Sc₂Ti₆N₇ (#225), (100) slab / RPBE / O adsorption energy (RPBE) -2.16 eV
Tl₂Co₅O₁₀ (#2), (001) slab / RPBE (remark: relaxed again to a volume 9% larger than its try's) / O adsorption energy (RPBE) 3.40 eV / Cl adsorption energy (RPBE) 0.45 eV / RPBE adsorption energy of O relative to that of Cl 2.95 eV
Rb2Ir3O8 (R-3m), (0001) surface, slab: large / RPBE / O adsorption energy (RPBE) 2.87 eV
LaPt₄Au (#216), (111) slab, slab: large / RPBE / O adsorption energy (RPBE) 0.69 eV
Pt₈Ag₁₄F (#10), (001) slab / RPBE / O adsorption energy (RPBE) 2.55 eV / adsorption energy of OOH calculated with the RPBE functional 4.39 eV / ΔE_O* − ΔE_OOH* from RPBE -1.84 eV
chalcopyrite MgGeSb₂ / RPBE (remark: −0.49 eV and −0.65 eV on other faces) / O adsorption energy (RPBE) -0.32 eV
FeNi₂ (#71), (101) slab, slab: large / RPBE / O adsorption energy (RPBE) 0.04 eV
ScSe₂ (#164), (0001) slab, slab: large / RPBE / O adsorption energy (RPBE) 1.08 eV
Fe8Ga (I4/mmm), (110) surface / RPBE / O adsorption energy (RPBE) -0.67 eV
Co₉Ge₂Si (#71), (001) slab, slab: large / RPBE / O adsorption energy (RPBE) 0.21 eV
La₂BC (#12), (100) slab / RPBE / O adsorption energy (RPBE) -2.44 eV
LuSc₃Sb₄ (#221), (100) slab, slab: large / RPBE / O adsorption energy (RPBE) -0.53 eV
Sc₈ThN₉ (#139), (110) slab / RPBE / O adsorption energy (RPBE) -0.55 eV
CsTa₁₆C₈P₄Se₈ (#187), (0001) slab, slab: large / RPBE / O adsorption energy (RPBE) 2.35 eV
Mg₂Fe₃Ni₉P₇ (#11), (001) slab / RPBE / O adsorption energy (RPBE) -0.65 eV / C adsorption energy (RPBE) 2.83 eV / RPBE adsorption energy of C relative to that of O 3.47 eV
Ga9Ge2SiBiAs5 (C2), (100) surface / RPBE / O adsorption energy (RPBE) 0.40 eV / adsorption energy of CO calculated with the RPBE functional -0.07 eV / ΔE_O* − ΔE_CO* from RPBE 0.47 eV
FePd (#129), (001) slab, slab: large / RPBE / O adsorption energy (RPBE) 1.74 eV
MnRhGe (#46), (231) slab, slab: large / RPBE / O adsorption energy (RPBE) -0.14 eV
Mg₂Ag₇Ga₃ (#164), (112̄0) slab / RPBE (remark: relaxed again to a volume 8% larger than its try's) / O adsorption energy (RPBE) 0.16 eV / adsorption energy of CO calculated with the RPBE functional -0.20 eV / ΔE_O* − ΔE_CO* from RPBE 0.36 eV
Pd₁₆B₃ (#15) / RPBE / O adsorption energy (RPBE) 0.48 eV
BaRu₂As₂ (#70), (111) slab / RPBE / O adsorption energy (RPBE) 0.28 eV / C adsorption energy (RPBE) 2.70 eV / RPBE adsorption energy of C relative to that of O 2.41 eV